DFT results

At the DFT-r2SCAN level, CrIr5 (space group P-62m) shows a mean atomic volume of 13.9 Å³ per atom.
According to DFT-r2SCAN, V6Mo5Pt (space group Immm) has a mean atomic volume of 14.2 Å³ per atom.
At the DFT-r2SCAN level, TaPdB (space group Cmcm) shows a mean atomic volume of 12.4 Å³ per atom.
According to DFT-r2SCAN, HfNi2Zn3 (space group P6/mmm) has a mean atomic volume of 13.8 Å³ per atom.
According to DFT-r2SCAN, YbP2O6 (space group Cc) has a mean atomic volume of 13.3 Å³ per atom.
At the DFT-r2SCAN level, Ca3Au2Pb (space group P4/mmm) shows a mean atomic volume of 25.5 Å³ per atom.
According to DFT-r2SCAN, SrTa2V2O11 (space group Cm) has a mean atomic volume of 14.8 Å³ per atom.
According to DFT-r2SCAN, La4Ru2Ag3 (space group C2/c) has a mean atomic volume of 26.3 Å³ per atom.
At the r2SCAN+U level, TlMgNpBr6 (space group P-31c) shows a mean atomic volume of 36.2 Å³ per atom.
According to DFT-r2SCAN, Au3Sn (space group I4/mmm) has a mean atomic volume of 19.0 Å³ per atom.
According to r2SCAN+rVV10, CsAl3S5 (space group P21/c) has a mean atomic volume of 25.9 Å³ per atom.
According to DFT-r2SCAN, TiAgZn2 (space group Fm-3m) has a mean atomic volume of 15.2 Å³ per atom.